Simulation summary

At the r²SCAN + a Boltzmann size-effect model level, CrB-type TaB ((110) surface orientation, in-plane transport direction orthogonal to [001], no grain boundaries, purely diffuse surface scattering) (remark: not checked against measurements; its bulk resistivity comes from a calculation that missed its lab check) shows a line resistivity at 295 K (5 nm CD, aspect ratio 1) of 35.2 μΩ·cm, a line resistivity at 295 K (10 nm CD, aspect ratio 1) of 21.9 μΩ·cm and a line resistivity at 295 K (20 nm CD, aspect ratio 1) of 15.1 μΩ·cm.
According to r²SCAN + a Boltzmann size-effect model, B33 AlZr ((010) surface orientation, in-plane transport direction orthogonal to [100], no grain boundaries, purely diffuse surface scattering) (remark: not checked against measurements; its bulk resistivity comes from a calculation that missed its lab check) has a line resistivity at 295 K (5 nm CD, aspect ratio 1) of 70.4 μΩ·cm, a line resistivity at 295 K (10 nm CD, aspect ratio 1) of 56.6 μΩ·cm and a line resistivity at 295 K (20 nm CD, aspect ratio 1) of 49.3 μΩ·cm.
According to r²SCAN + a Boltzmann size-effect model, CaCu5-type Cu5Y ((10-11) single crystal, transport along [-12-10], fully diffuse surface scattering (p = 0)) (remark: not checked against measurements; its bulk resistivity comes from a calculation that missed its lab check) has a line resistivity at 295 K (5 nm CD, aspect ratio 1) of 31.5 μΩ·cm, a line resistivity at 295 K (10 nm CD, aspect ratio 1) of 22.6 μΩ·cm and a line resistivity at 295 K (20 nm CD, aspect ratio 1) of 17.5 μΩ·cm.
At the r²SCAN + a Boltzmann size-effect model level, L21 AlScNi2 ((001) surface orientation, in-plane transport direction orthogonal to [110], no grain boundaries, purely diffuse surface scattering) (remark: not checked against measurements; its bulk resistivity comes from a calculation that missed its lab check) shows a line resistivity at 295 K (5 nm CD, aspect ratio 1) of 35.1 μΩ·cm, a line resistivity at 295 K (10 nm CD, aspect ratio 1) of 23.7 μΩ·cm and a line resistivity at 295 K (20 nm CD, aspect ratio 1) of 18.2 μΩ·cm.
According to r²SCAN + a Boltzmann size-effect model, B2 ScRu in Pm-3m ((110) top surface, current along [001], single crystal with fully diffuse surfaces) (remark: not checked against measurements; its bulk resistivity comes from a calculation that missed its lab check) has a line resistivity at 295 K (5 nm CD, aspect ratio 1) of 14.7 μΩ·cm, a line resistivity at 295 K (10 nm CD, aspect ratio 1) of 10.7 μΩ·cm and a line resistivity at 295 K (20 nm CD, aspect ratio 1) of 8.67 μΩ·cm.
According to r²SCAN + a Boltzmann size-effect model, NiSi2 in #225 (grain-boundary-free, perfectly rough surfaces (p = 0), orientationally averaged) (remark: not checked against measurements; its bulk resistivity comes from a calculation that missed its lab check) has a line resistivity at 295 K (5 nm CD, aspect ratio 1) of 40.2 μΩ·cm, a line resistivity at 295 K (10 nm CD, aspect ratio 1) of 25.9 μΩ·cm, a line resistivity at 295 K (20 nm CD, aspect ratio 1) of 18.5 μΩ·cm and a line resistivity at 295 K (50 nm CD, aspect ratio 1) of 14.1 μΩ·cm.
According to r²SCAN + spin-orbit coupling + a Boltzmann size-effect model, Os2Al3 in I4/mmm (averaged over orientations, single crystal with fully diffuse surfaces) (remark: not checked against measurements; its bulk resistivity comes from a calculation that missed its lab check) has a line resistivity at 295 K (5 nm CD, aspect ratio 1) of 84.4 μΩ·cm, a line resistivity at 295 K (10 nm CD, aspect ratio 1) of 57.2 μΩ·cm, a line resistivity at 295 K (20 nm CD, aspect ratio 1) of 43.7 μΩ·cm and a line resistivity at 295 K (50 nm CD, aspect ratio 1) of 36.1 μΩ·cm.
According to r²SCAN + a Boltzmann size-effect model, CdAu3 in #221 ((111) single crystal, transport along [10-1], fully diffuse surface scattering (p = 0)) (remark: not checked against measurements; its bulk resistivity comes from a calculation that missed its lab check) has a line resistivity at 295 K (5 nm CD, aspect ratio 1) of 22.3 μΩ·cm, a line resistivity at 295 K (10 nm CD, aspect ratio 1) of 14.3 μΩ·cm and a line resistivity at 295 K (20 nm CD, aspect ratio 1) of 10.2 μΩ·cm.
At the r²SCAN + a Boltzmann size-effect model level, bcc V ((111) surface orientation, in-plane transport direction orthogonal to [10-1], no grain boundaries, purely diffuse surface scattering) (remark: not checked against measurements; the mean free path is too short for Boltzmann transport to be reliable) shows a line resistivity at 295 K (5 nm CD, aspect ratio 1) of 35.9 μΩ·cm, a line resistivity at 295 K (10 nm CD, aspect ratio 1) of 32.5 μΩ·cm and a line resistivity at 295 K (20 nm CD, aspect ratio 1) of 31.0 μΩ·cm.
According to RPBE + a Boltzmann size-effect model, ZnAg2Mg in #225 (grain-boundary-free, perfectly rough surfaces (p = 0), orientationally averaged) (remark: not checked against measurements; its bulk resistivity comes from a calculation that missed its lab check) has a line resistivity at 295 K (5 nm CD, aspect ratio 1) of 23.4 μΩ·cm, a line resistivity at 295 K (10 nm CD, aspect ratio 1) of 14.5 μΩ·cm, a line resistivity at 295 K (20 nm CD, aspect ratio 1) of 9.97 μΩ·cm and a line resistivity at 295 K (50 nm CD, aspect ratio 1) of 7.28 μΩ·cm.
According to r²SCAN + a Boltzmann size-effect model, D022 HfAl3 (D0_22 structure, (110) single crystal, in-plane transport perpendicular to [1-11], fully diffuse surface scattering (p = 0)) (remark: not checked against measurements; its bulk resistivity comes from a calculation that missed its lab check) has a line resistivity at 295 K (5 nm CD, aspect ratio 1) of 33.9 μΩ·cm, a line resistivity at 295 K (10 nm CD, aspect ratio 1) of 21.8 μΩ·cm and a line resistivity at 295 K (20 nm CD, aspect ratio 1) of 15.5 μΩ·cm.
According to r²SCAN + a Boltzmann size-effect model, GaCu2Sr in #166 ((11-20) surface orientation, in-plane transport direction orthogonal to [1-10-1], no grain boundaries, purely diffuse surface scattering) (remark: not checked against measurements; its bulk resistivity comes from a calculation that missed its lab check) has a line resistivity at 295 K (5 nm CD, aspect ratio 1) of 60.2 μΩ·cm, a line resistivity at 295 K (10 nm CD, aspect ratio 1) of 40.4 μΩ·cm and a line resistivity at 295 K (20 nm CD, aspect ratio 1) of 30.9 μΩ·cm.
According to r²SCAN + a Boltzmann size-effect model, half-Heusler NiMgSb ((111) surface orientation, in-plane transport direction orthogonal to [10-1], no grain boundaries, purely diffuse surface scattering) (remark: not checked against measurements; its bulk resistivity comes from a calculation that missed its lab check) has a line resistivity at 295 K (5 nm CD, aspect ratio 1) of 29.3 μΩ·cm, a line resistivity at 295 K (10 nm CD, aspect ratio 1) of 18.7 μΩ·cm and a line resistivity at 295 K (20 nm CD, aspect ratio 1) of 13.5 μΩ·cm.
At the r²SCAN + a Boltzmann size-effect model level, tetragonal Pt2Si ((001) single crystal, transport along [100], fully diffuse surface scattering (p = 0)) (remark: not checked against measurements; its bulk resistivity comes from a calculation that missed its lab check) shows a line resistivity at 295 K (5 nm CD, aspect ratio 1) of 43.8 μΩ·cm, a line resistivity at 295 K (10 nm CD, aspect ratio 1) of 24.3 μΩ·cm and a line resistivity at 295 K (20 nm CD, aspect ratio 1) of 14.4 μΩ·cm.
According to r²SCAN + a Boltzmann size-effect model, cubic Laves phase ScAl2 ((111) single crystal, transport along [10-1], fully diffuse surface scattering (p = 0)) (remark: not checked against measurements; its bulk resistivity comes from a calculation that missed its lab check) has a line resistivity at 295 K (5 nm CD, aspect ratio 1) of 42.1 μΩ·cm, a line resistivity at 295 K (10 nm CD, aspect ratio 1) of 29.0 μΩ·cm and a line resistivity at 295 K (20 nm CD, aspect ratio 1) of 22.2 μΩ·cm.
At the r²SCAN + a Boltzmann size-effect model level, Ir3Mo in #194 ((10-10) surface orientation, in-plane transport direction orthogonal to [0001], no grain boundaries, purely diffuse surface scattering) (remark: not checked against measurements; its bulk resistivity comes from a calculation that missed its lab check) shows a line resistivity at 295 K (5 nm CD, aspect ratio 1) of 31.3 μΩ·cm, a line resistivity at 295 K (10 nm CD, aspect ratio 1) of 23.1 μΩ·cm and a line resistivity at 295 K (20 nm CD, aspect ratio 1) of 18.9 μΩ·cm.
At the r²SCAN + a Boltzmann size-effect model level, Ni2YGe2 in #139 (grain-boundary-free, perfectly rough surfaces (p = 0), orientationally averaged) (remark: not checked against measurements; its bulk resistivity comes from a calculation that missed its lab check) shows a line resistivity at 295 K (5 nm CD, aspect ratio 1) of 49.1 μΩ·cm, a line resistivity at 295 K (10 nm CD, aspect ratio 1) of 36.7 μΩ·cm, a line resistivity at 295 K (20 nm CD, aspect ratio 1) of 30.3 μΩ·cm and a line resistivity at 295 K (50 nm CD, aspect ratio 1) of 26.6 μΩ·cm.
At the r²SCAN + spin-orbit coupling + a Boltzmann size-effect model level, AlAu in #11 (grain-boundary-free, perfectly rough surfaces (p = 0), orientationally averaged) (remark: not checked against measurements; its bulk resistivity comes from a calculation that missed its lab check) shows a line resistivity at 295 K (5 nm CD, aspect ratio 1) of 48.0 μΩ·cm, a line resistivity at 295 K (10 nm CD, aspect ratio 1) of 31.6 μΩ·cm, a line resistivity at 295 K (20 nm CD, aspect ratio 1) of 23.3 μΩ·cm and a line resistivity at 295 K (50 nm CD, aspect ratio 1) of 18.5 μΩ·cm.
At the r²SCAN + a Boltzmann size-effect model level, YIr2Si2 in I4/mmm ((001) top surface, current along [100], single crystal with fully diffuse surfaces) (remark: not checked against measurements; its bulk resistivity comes from a calculation that missed its lab check) shows a line resistivity at 295 K (5 nm CD, aspect ratio 1) of 74.6 μΩ·cm, a line resistivity at 295 K (10 nm CD, aspect ratio 1) of 49.9 μΩ·cm and a line resistivity at 295 K (20 nm CD, aspect ratio 1) of 37.1 μΩ·cm.
According to r²SCAN + spin-orbit coupling + a Boltzmann size-effect model, LiRuGa2 in Fm-3m (averaged over orientations, single crystal with fully diffuse surfaces) (remark: not checked against measurements; its bulk resistivity comes from a calculation that missed its lab check) has a line resistivity at 295 K (5 nm CD, aspect ratio 1) of 40.7 μΩ·cm, a line resistivity at 295 K (10 nm CD, aspect ratio 1) of 31.9 μΩ·cm, a line resistivity at 295 K (20 nm CD, aspect ratio 1) of 27.7 μΩ·cm and a line resistivity at 295 K (50 nm CD, aspect ratio 1) of 25.3 μΩ·cm.
According to r²SCAN + a Boltzmann size-effect model, D022 Ga3Hf in #139 ((111) single crystal, transport along [1-10], fully diffuse surface scattering (p = 0)) (remark: not checked against measurements; its bulk resistivity comes from a calculation that missed its lab check) has a line resistivity at 295 K (5 nm CD, aspect ratio 1) of 28.6 μΩ·cm, a line resistivity at 295 K (10 nm CD, aspect ratio 1) of 20.0 μΩ·cm and a line resistivity at 295 K (20 nm CD, aspect ratio 1) of 15.5 μΩ·cm.
According to r²SCAN + a Boltzmann size-effect model, Co2YB2 in #139 ((001) surface orientation, in-plane transport direction orthogonal to [100], no grain boundaries, purely diffuse surface scattering) (remark: not checked against measurements; its bulk resistivity comes from a calculation that missed its lab check) has a line resistivity at 295 K (5 nm CD, aspect ratio 1) of 53.9 μΩ·cm, a line resistivity at 295 K (10 nm CD, aspect ratio 1) of 33.6 μΩ·cm and a line resistivity at 295 K (20 nm CD, aspect ratio 1) of 23.4 μΩ·cm.
At the r²SCAN + a Boltzmann size-effect model level, TiB in #62 ((100) single crystal, transport along [010], fully diffuse surface scattering (p = 0)) (remark: not checked against measurements; its bulk resistivity comes from a calculation that missed its lab check) shows a line resistivity at 295 K (5 nm CD, aspect ratio 1) of 17.5 μΩ·cm, a line resistivity at 295 K (10 nm CD, aspect ratio 1) of 13.4 μΩ·cm and a line resistivity at 295 K (20 nm CD, aspect ratio 1) of 11.3 μΩ·cm.
At the r²SCAN + a Boltzmann size-effect model level, B2 AlRh in #221 ((111) surface orientation, in-plane transport direction orthogonal to [10-1], no grain boundaries, purely diffuse surface scattering) (remark: not checked against measurements; its bulk resistivity comes from a calculation that missed its lab check) shows a line resistivity at 295 K (5 nm CD, aspect ratio 1) of 32.1 μΩ·cm, a line resistivity at 295 K (10 nm CD, aspect ratio 1) of 19.0 μΩ·cm and a line resistivity at 295 K (20 nm CD, aspect ratio 1) of 12.2 μΩ·cm.
According to r²SCAN + a Boltzmann size-effect model, L10 InMg ((101) surface orientation, in-plane transport direction orthogonal to [010], no grain boundaries, purely diffuse surface scattering) (remark: not checked against measurements; its bulk resistivity comes from a calculation that missed its lab check) has a line resistivity at 295 K (5 nm CD, aspect ratio 1) of 22.3 μΩ·cm, a line resistivity at 295 K (10 nm CD, aspect ratio 1) of 14.0 μΩ·cm and a line resistivity at 295 K (20 nm CD, aspect ratio 1) of 9.71 μΩ·cm.
According to r²SCAN + a Boltzmann size-effect model, AlMgSi in #62 ((010) single crystal, transport along [100], fully diffuse surface scattering (p = 0)) (remark: not checked against measurements; its bulk resistivity comes from a calculation that missed its lab check) has a line resistivity at 295 K (5 nm CD, aspect ratio 1) of 139 μΩ·cm, a line resistivity at 295 K (10 nm CD, aspect ratio 1) of 87.7 μΩ·cm and a line resistivity at 295 K (20 nm CD, aspect ratio 1) of 61.3 μΩ·cm.
According to r²SCAN + a Boltzmann size-effect model, Ni2YSi2 in #139 ((100) surface orientation, in-plane transport direction orthogonal to [010], no grain boundaries, purely diffuse surface scattering) (remark: not checked against measurements; its bulk resistivity comes from a calculation that missed its lab check) has a line resistivity at 295 K (5 nm CD, aspect ratio 1) of 23.5 μΩ·cm, a line resistivity at 295 K (10 nm CD, aspect ratio 1) of 17.8 μΩ·cm and a line resistivity at 295 K (20 nm CD, aspect ratio 1) of 14.7 μΩ·cm.
At the r²SCAN + a Boltzmann size-effect model level, Cu2ScSi2 in #139 ((001) surface orientation, in-plane transport direction orthogonal to [100], no grain boundaries, purely diffuse surface scattering) (remark: not checked against measurements; its bulk resistivity comes from a calculation that missed its lab check) shows a line resistivity at 295 K (5 nm CD, aspect ratio 1) of 47.7 μΩ·cm, a line resistivity at 295 K (10 nm CD, aspect ratio 1) of 28.5 μΩ·cm and a line resistivity at 295 K (20 nm CD, aspect ratio 1) of 18.6 μΩ·cm.
According to r²SCAN + a Boltzmann size-effect model, CsCl-type PdSc ((001) single crystal, transport along [100], fully diffuse surface scattering (p = 0)) (remark: not checked against measurements; its bulk resistivity comes from a calculation that missed its lab check) has a line resistivity at 295 K (5 nm CD, aspect ratio 1) of 19.3 μΩ·cm, a line resistivity at 295 K (10 nm CD, aspect ratio 1) of 14.9 μΩ·cm and a line resistivity at 295 K (20 nm CD, aspect ratio 1) of 12.6 μΩ·cm.
According to r²SCAN + spin-orbit coupling + a Boltzmann size-effect model, Heusler Ni2HfAl in Fm-3m (averaged over orientations, single crystal with fully diffuse surfaces) (remark: not checked against measurements; its bulk resistivity comes from a calculation that missed its lab check) has a line resistivity at 295 K (5 nm CD, aspect ratio 1) of 60.5 μΩ·cm, a line resistivity at 295 K (10 nm CD, aspect ratio 1) of 49.4 μΩ·cm, a line resistivity at 295 K (20 nm CD, aspect ratio 1) of 44.0 μΩ·cm and a line resistivity at 295 K (50 nm CD, aspect ratio 1) of 41.0 μΩ·cm.
According to r²SCAN + spin-orbit coupling + a Boltzmann size-effect model, BeTa2 in #140 (grain-boundary-free, perfectly rough surfaces (p = 0), orientationally averaged) (remark: not checked against measurements; its bulk resistivity comes from a calculation that missed its lab check) has a line resistivity at 295 K (5 nm CD, aspect ratio 1) of 59.7 μΩ·cm, a line resistivity at 295 K (10 nm CD, aspect ratio 1) of 46.7 μΩ·cm, a line resistivity at 295 K (20 nm CD, aspect ratio 1) of 40.4 μΩ·cm and a line resistivity at 295 K (50 nm CD, aspect ratio 1) of 36.9 μΩ·cm.
According to r²SCAN + a Boltzmann size-effect model, YAl2 in #227 ((111) single crystal, transport along [10-1], fully diffuse surface scattering (p = 0)) (remark: not checked against measurements; its bulk resistivity comes from a calculation that missed its lab check) has a line resistivity at 295 K (5 nm CD, aspect ratio 1) of 60.1 μΩ·cm, a line resistivity at 295 K (10 nm CD, aspect ratio 1) of 44.7 μΩ·cm and a line resistivity at 295 K (20 nm CD, aspect ratio 1) of 36.3 μΩ·cm.